r²SCAN+rVV10//rev-vdW-DF2 predicts that the reaction (CH3)3CNH2* → CH3C(CH2)(CH3)NH2* + H* on Ru(0001) precovered with 1.9 (EtCp) per nm² (1.59 nm² cell) (remark: the same calculation in rev-vdW-DF2 missed its lab check on clean surfaces' barriers; any barrier to entering the layer is left out) has an energy of the transition state relative to the gas-phase reactant of -0.49 eV.
RPBE//rev-vdW-DF2 gives the reaction NH3* → NH2* + H* on Mo(110) precovered with 1.1 PhEt per nm² (1.75 nm² cell, PhEt: ethylbenzene) (remark: any barrier to entering the layer is left out) an energy of the transition state relative to the gas-phase reactant of 0.35 eV.